Computed values

We ran r2SCAN+D3(BJ) on HfZr2S3Te3 (Cm) (+2.4% biaxial strain in the (001) plane) (remark: doubtful: the gap is so narrow that the bands may be crossed or inverted) and found that its computed smallest direct gap is 0.110 eV.
When ferroelectric lithium tantalate is calculated with HSE06 hybrid DFT, the computed smallest direct gap is 5.333 eV. As measured, it has a smallest direct gap of 4.9 eV (298 K).
We ran WC on BaO5SrY2 (P-1) ((001) plane strained biaxially by +1.5%) and found that its computed smallest direct gap is 3.264 eV.
We ran GW (G0W0 from HSE06) on Ga2InSe2Te (P3m1) ((0001) plane strained biaxially by -1%) and found that its computed smallest direct gap is 1.478 eV.